* polar orthorhombic HfO2 (Pca21), (Vac(O) + Mg(Hf)) complex, q = -1, S = 1/2, 3-fold coordinated O site with a mean Hf–O distance of 2.10 Å, approximate C1 symmetry: PBEsol on HSE06 geometries (remark: the electron may be partly the host's own) total net spin on hafnium atoms 0.50 electrons, total net spin on magnesium atoms 0.12 electrons, total net spin on oxygen atoms 0.38 electrons
* HfZrO4 (Pc), (Sr(Hf) + La(Zr)) complex, polar orthorhombic phase, alternating Hf/Zr (001) layers, charge state 0, S = 1/2, approximately C1 symmetry: r²SCAN on HSE06 geometries (remark: the defect's images may have set the spin's place) total net spin on hafnium atoms -0.01 electrons, total net spin on lanthanum atoms 0.01 electrons, total net spin on oxygen atoms 1.03 electrons, total net spin on strontium atoms 0.00 electrons, total net spin on zirconium atoms -0.03 electrons